LDA on r2SCAN+rVV10 geometries predicts that a freestanding ZrO2 membrane with (111) faces and 5 cation layers, derived from the polar oIII polymorph (Pca2_1) (polar axis c, with 2 × (F⁻ added on the positive face and O replaced by F on the negative face) per 46 Å² cell) (remark: not checked against measurements; includes the effect of the field from its faces' net charge) has an excess energy per surface area (mean of both faces, relative to the crystal and free HF and H2O at 0 K) of 0.440 J/m², an energy relative to the bulk monoclinic (P21/c) phase and free HF and H2O at 0 K of 165.7 meV per cation and an energy change from the bare film (per pair of charges put on the faces, taking up HF and giving off H2O, negative if favorable) of -3.125 eV.

HSE06 on r2SCAN+rVV10 geometries gives a freestanding HfO2 membrane with (001) faces and 6 cation layers, derived from the polar oIII polymorph (Pca2_1) (polar axis c, with 2 × (O replaced by NH) on each face per 26 Å² cell, faces named by its polarization as cut) (remark: not checked against measurements; the film left that phase as it relaxed, and what it became depends on the search) an excess energy per surface area (mean of both faces, relative to the crystal and free NH3 and H2O at 0 K) of 2.589 J/m² and an energy relative to the bulk monoclinic (P21/c) phase and free NH3 and H2O at 0 K of 778.0 meV per cation.

r2SCAN+rVV10 gives a freestanding Hf0.5Zr0.5O2 membrane with (101) faces and 8 cation layers, derived from the polar oIII polymorph (Pca2_1) (polar axis c, Hf and Zr in alternate planes, with 1 H2O taken up on each face per 37 Å² cell) (remark: not checked against measurements; includes the effect of the field from its faces' net charge; it may have no barrier to the lower form; only metastable) an excess energy per surface area (mean of both faces, relative to the crystal and free H2O at 0 K) of 1.144 J/m², an energy relative to the bulk monoclinic (P21/c) phase and free H2O at 0 K of 367.2 meV per cation and an energy above the lowest structure found for this film of 11 meV per cation.